{"formula": "the reaction HCOOH* → HCO* + OH* on Ru(0001) precovered with 1.9 chd per nm²", "case": "1.59 nm² cell, chd: 1,3-cyclohexadiene", "xc": "RPBE//rev-vdW-DF2", "remark": "the clean surface's cell may differ in width", "change in apparent activation energy relative to the clean surface, both measured from the gas phase [eV]": 0.21}
{"formula": "the reaction Ir(C2H4)2(acac)* → Ir(C2H4)2* + acac* on Ir(111) precovered with 7.4 Si per nm²", "case": "1.61 nm² cell, acac: acetylacetonate", "xc": "rev-vdW-DF2", "remark": "this method missed its lab check on clean surfaces' barriers; the clean surface's value is doubtful", "change in apparent activation energy relative to the clean surface, both measured from the gas phase [eV]": -0.81}